Cd1 Hg1 Se1 Te1 (P3m1, trigonal) by Stillinger-Weber (force field) -> mean atomic volume 30.9 Å3/atom
Pb2 S1 Te1 (C2/m, monoclinic) by GGA-PBEsol -> mean atomic volume 29.3 Å3/atom
Al2 As1 In2 Sb3 (Pm, monoclinic) by PET-OMAD-S (machine-learned potential) -> mean atomic volume 30.0 Å3/atom
Al1 Ga1 In2 N8 Sc4 (Fmm2, orthorhombic) by r²SCAN -> mean atomic volume 11.2 Å3/atom
Mg3 O4 Zn1 (Pm-3m, cubic) by GGA-PBEsol -> mean atomic volume 9.5 Å3/atom
Ge1 Si4 Sn1 (Imm2, orthorhombic) by GGA-PBE -> mean atomic volume 23.2 Å3/atom
F7 H1 Mg2 Zn2 (Cm, monoclinic) by GGA-PBE -> mean atomic volume 11.5 Å3/atom
La2 Lu1 O6 Sc1 (R3, rhombohedral) by SevenNet-l3i5 (machine-learned potential) -> mean atomic volume 16.3 Å3/atom
CdZn5Te2SSe3 (Cm) by PET-OMAD-S (machine-learned potential) -> mean atomic volume 24.5 Å3/atom
As2 Cd1 Rb1 Y1 (Cmc2_1, orthorhombic) by PET-MAD-S 1.6 (machine-learned potential) -> mean atomic volume 27.6 Å3/atom
MgTiN2 (Pnma) by GGA-PBE -> mean atomic volume 11.7 Å3/atom
Al3 As2 In2 P3 (R3m, rhombohedral) by PET-MAD-S 1.6 (machine-learned potential) -> mean atomic volume 23.5 Å3/atom